formula  symmetry  case  method  E_vac − E_CBM [eV]  experiment
Ga₃NAs₂  P3m1, no. 156  (11-20)-oriented surface, 5.6 Å thick  DFT-PBEsol  4.5  -
titanium dioxide(B)  -  (001)-oriented surface, 12.5 Å thick  PBE+U  3.8  TiO2 (phase not stated): electron affinity = 3.9 eV
PbI2  P42/mnm  (001) surface, 9.5 Å film  DFT-PBEsol  3.9  -
ordered AlAs₀.₅Sb₀.₅  P3m1, no. 156  (11-20)-oriented surface, 4.2 Å thick  DFT-PBE  3.7  -
cubic cesium hexafluoroaluminate  Fm-3m, no. 225  (110)-oriented surface, 6.5 Å thick  DFT (LDA)  1.6  -
orthorhombic tridymite (SiO2)  C2221  (110) surface, 4.4 Å film  DFT-HSE06  2.4  SiO2 (phase not stated): electron affinity = 0.9 eV
GaAl₄AsSb₄  P1, no. 1  (010)-oriented surface, 8.7 Å thick  DFT-PBE  4.0  -
ZrSiC₂  P6₃mc, no. 186  (11-20)-oriented surface, 6.6 Å thick  optB88-vdW  2.7  -